First-principles data

With r2SCAN meta-GGA, we obtain for a (311) slab of AgPd5Te8 (No. 216) a specific surface energy of 0.41 J/m^2.
Calculations on a (21-30) slab of Sc3Pd2In3 (No. 189) with r2SCAN meta-GGA yield a specific surface energy of 1.32 J/m^2.
With r2SCAN meta-GGA, we obtain for the (001) surface of ZrBe8Sn7As12P4 (P1) (remark: may be polar) a specific surface energy of 0.92 J/m^2.
With r²SCAN+D4, we obtain for the (20-1) surface of Bi2TeSe6 (C2/m) a specific surface energy of 0.17 J/m^2.
Calculations on a (107) slab of MoSi2-type Ti2Pd with r2SCAN meta-GGA yield a specific surface energy of 2.07 J/m^2.
Calculations on a (011) slab of Ag16Cu8RhO4(PO4)7 (No. 1) with r2SCAN meta-GGA (remark: may be polar) yield a specific surface energy of 0.56 J/m^2.
With r²SCAN+rVV10, we obtain for the (05-54) surface of Rb4BaI6 (R-3c) a specific surface energy of 0.22 J/m^2.
With r²SCAN+rVV10, we obtain for the (10-2) surface of YBi15O24 (Pm) a specific surface energy of 0.59 J/m^2.
Calculations on a (111) slab of Cu8As (No. 139) with r2SCAN meta-GGA yield a specific surface energy of 1.30 J/m^2.
With r2SCAN meta-GGA, we obtain for a (010) slab of Y5Ni2Te2 (No. 63) (ISPIN = 1) a specific surface energy of 0.81 J/m^2.
Calculations on a (10-11) slab of Sm2RhGe3 (No. 194) with r2SCAN meta-GGA yield a specific surface energy of 1.06 J/m^2.
Calculations on the (1-11) surface of Al2TeS5 (P1) with r²SCAN+rVV10 (remark: may be polar) yield a specific surface energy of 0.48 J/m^2.